Simulation summary

## amorphous InGaZnO4 (cooled at 3 K/ps), Ga atom (bonded to 4 O; 3.50 Å from the defect) at an O vacancy (charge 0; the missing O was bonded to 1 In and 2 Ga; nearest metals Ga at 1.7 Å, In at 1.9 Å, Ga at 2.4 Å, In at 3.3 Å and Ga at 3.4 Å)
HSE06 on r²SCAN geometries results
remark: such values missed their lab check; a learned potential made the glass
⁷¹Ga NMR quadrupolar coupling parameter C_Q: 16.6 MHz